Simulation summary

At the evGW0@PBEsol level, orthorhombic CsKMg2BiSb (Aem2) shows a computed smallest direct gap of 1.082 eV.
At the DFT-PBEsol level, rhombohedral CdSc2SnO6 (R3) shows an electron effective mass of 0.40 electron masses.
At the MACE-MPA-0+D3(BJ) (machine-learned potential) level, orthorhombic Ca3LuNP2 (Immm) shows a bulk modulus of 69 GPa.
At the DFT-r2SCAN level, Zr5NiZn4 (P4/mmm) (+1.6% biaxial strain in the (001) plane) (remark: doubtful: the average over energy may be far from the value at the Fermi level itself, and can even change the other way) shows a density of states within about 0.2 eV of the Fermi level of 0.724 states/eV per atom.
At the PET-OMat-S (machine-learned potential) level, rhombohedral InGa2BSb4 (R3m) shows an elastic constant C44 of 20.97 GPa, a Poisson's ratio (Hill average) of 0.289, a Vickers hardness (empirical estimate) of 3.610 GPa, a longitudinal speed of sound in a polycrystal of 3.836 km/s, a transverse speed of sound in a polycrystal of 2.090 km/s and an elastic Debye temperature of 227.2 K.
At the DFT-HSE06 level, PbCd5S4Se2 (P3m1) shows a computed smallest direct gap of 1.620 eV.
According to HSE06+D3, Li2TeCl6 (P-31m) (+3% uniaxial strain along [1-100]) has a mean transverse strain of -0.669 %.
At the HSE06+D3 level, monoclinic C4Cl6Ge2O4Ru (P2_1/c) (at 1 GPa) shows a computed smallest direct gap of 4.430 eV.
At the DFT-r2SCAN level, chalcopyrite copper aluminium diselenide (+1% uniaxial deformation along [001], cell otherwise fixed) shows a computed band gap of 1.47 eV. Experimentally, unstrained CuAlSe2 (chalcopyrite, I-42d) has a band gap of 2.7 eV (298 K).
At the DFT-HSE06 level, tetragonal Pd2NiSn (P4/mmm) shows a volume of 14.9 Å³ per atom.
According to AM05, K5AgO2Se (P4/mmm) (on the lattice of K5AgO2Po) has an electron effective mass of 0.49 electron masses.
At the DFT-HSE06 level, orthorhombic Li2InNiF8 (Cmmm) (at 6 GPa) shows a lattice constant a of 6.354 Å, a lattice constant b of 6.345 Å, a lattice constant c of 6.203 Å, a density of 4.507 g/cm³, a mean distance to the nearest neighbour of 1.886 Å and a shortest distance from Ni to its first shell of neighbours of 1.764 Å.